r²SCAN predicts that IrInSb in F-43m has a shear modulus G of 32 GPa and a Young's modulus of 89 GPa. r2SCAN+rVV10 predicts that K6Si2OS6 in P21/c has a shear modulus G of 15 GPa and a Young's modulus of 38 GPa. r²SCAN predicts that aluminum orthoborate (AlBO3) in C2/c has a shear modulus G of 190.6 GPa and a Young's modulus of 461 GPa. r²SCAN predicts that Ti3FeOs4 in Im-3m has a shear modulus G of 133 GPa and a Young's modulus of 343 GPa. r²SCAN predicts that NaSc(CO3)2 in R-3 (no spin) has a shear modulus G of 35 GPa and a Young's modulus of 88 GPa. r²SCAN gives NaWN2 in I-42d (no spin) a shear modulus G of 33 GPa and a Young's modulus of 86 GPa. PBE predicts that GaAlN2 in I-42d has a shear modulus G of 111 GPa and a Young's modulus of 276 GPa. r²SCAN predicts that TlInZr2Te4 in P-3m1 has a shear modulus G of 20 GPa and a Young's modulus of 51 GPa. r²SCAN predicts that V3GaN in Cmcm (no spin) has a shear modulus G of 85.9 GPa and a Young's modulus of 226 GPa. r²SCAN predicts that lithium fluorosulfonate (LiSO3F) in P1 has a shear modulus G of 3.8 GPa and a Young's modulus of 9 GPa. r²SCAN predicts that BaGe2 in Cmmm has a shear modulus G of 20 GPa and a Young's modulus of 51 GPa. r²SCAN predicts that PtAlSi in F-43m has a shear modulus G of 43 GPa and a Young's modulus of 119 GPa. r²SCAN gives barium tetrafluoroborate (Ba(BF4)2) in C2/m a shear modulus G of 15 GPa and a Young's modulus of 40 GPa. r²SCAN predicts that MgAgAl in Cmcm has a shear modulus G of 39.9 GPa and a Young's modulus of 103 GPa. r²SCAN gives CaTiGeO5 in C2/c a shear modulus G of 37 GPa and a Young's modulus of 101 GPa. r²SCAN predicts that Li4MgNiSn2 in R3m has a shear modulus G of 34 GPa and a Young's modulus of 84 GPa. PBE gives YPd2Sn in Fm-3m a shear modulus G of 20 GPa and a Young's modulus of 56 GPa. r²SCAN predicts that LiScS2 in R-3m has a shear modulus G of 39.5 GPa and a Young's modulus of 97 GPa. r²SCAN gives KAuS2 in Pmmm (no spin) a shear modulus G of 10 GPa and a Young's modulus of 27 GPa. r²SCAN gives Co3FeO4(OH)4 in Cm a shear modulus G of 123 GPa and a Young's modulus of 301 GPa. r²SCAN gives ThRh3B in Pm-3m a shear modulus G of 67 GPa and a Young's modulus of 180 GPa. PBE gives NaClO2 in C2/c a shear modulus G of 10.2 GPa and a Young's modulus of 26 GPa. r2SCAN+rVV10 gives La3TiAu2Bi3 in P63/mcm a shear modulus G of 28 GPa and a Young's modulus of 73 GPa. r²SCAN predicts that LiInH4 in I-4 has a shear modulus G of 2.4 GPa and a Young's modulus of 6 GPa.